We ran HSE06 on GeNi2S4 in Fd-3m (+1.5% biaxial strain in the (001) plane) (remark: doubtful: the cells may differ in a second way, such as a distortion that only some of them made, so their differences needn't come from the stated change) and found that its calculated energy gap is 0.0 eV. We ran WC on RhV7 in I4/mmm and found that its electronic DOS in a window of about ±0.2 eV centered on the Fermi energy is 0.886 states/eV per atom. We ran r2SCAN on LN-type zinc metatitanate (+3.6% uniaxial strain along [0001]) and found that its energy relative to the unstrained structure is 8.108 meV/atom and its uniaxial stress (+ tensile, − compressive) is 7.324 GPa. We ran PBEsol on BaLaNbO6Sr in Cm and found that its mean atomic volume is 15 Å^3/atom. We ran PET-OMat-S (machine-learned potential) on Hg7Cu in Fmmm (remark: without LO-TO splitting) and found that its highest-frequency Γ mode without LO–TO splitting is 128 cm^-1. When AsLu4PSb2 in P2/m is calculated with PET-OMAD-S (machine-learned potential), the ΔHf is -1.1 eV atom⁻¹. We ran r2SCAN on ZnSnO3 in Amm2 (remark: doubtful) and found that its hole eff. mass (directional harmonic avg.) is 1.490 m0. We ran r2SCAN on Cu3Ni in Pmm2 and found that its mean atomic volume is 11 Å^3/atom. When C32H22CuN8O4S4 in P1 (at 2 GPa) is calculated with LDA+U, the total magnetic moment per atom is 0.0 μ_B/atom. We ran SevenNet-0 (machine-learned potential) on F6ScTl in R-3 and found that its mean atomic volume is 18 Å^3/atom. When SrCu3Sn4O12 in Im-3 is calculated with PBEsol, the mean atomic volume is 11 Å^3/atom. We ran r2SCAN on LaNiRhSbSn in P4/nmm (-3% biaxial strain in the (100) plane, other dimensions held) and found that its electronic DOS in a window of about ±0.2 eV centered on the Fermi energy is 0.560 states/eV per atom, its energy relative to the unstrained structure is 34.60 meV/atom and its avg. in-plane stress (+ = tension) is -9.517 GPa. We ran LDA on Pt2SnU in P6_3/mmc (+2.4% biaxial strain in the (0001) plane, other dimensions held) and found that its electronic DOS in a window of about ±0.2 eV centered on the Fermi energy is 1.712 states/eV per atom, its spin polarization around the Fermi energy is 42.83 %, its max. atomic spin moment ms is 1.101 μ_B, its energy relative to the unstrained structure is 24.34 meV/atom and its avg. in-plane stress (+ = tension) is 7.338 GPa. When Ag2LiPS4 in I-42m is calculated with PBEsol, the Debye temperature ΘD from the average sound velocity is 236.7 K. We ran HSE06 on AgHgKS2 in C2/m (+1.5% biaxial strain in the (010) plane) and found that its calculated Eg^dir is 1.197 eV, its energy relative to the unstrained structure is 0.924 meV/atom and its avg. in-plane stress (+ = tension) is 0.419 GPa. When RuNi2Cu5 in C2/m is calculated with PBEsol, the mean atomic volume is 11 Å^3/atom.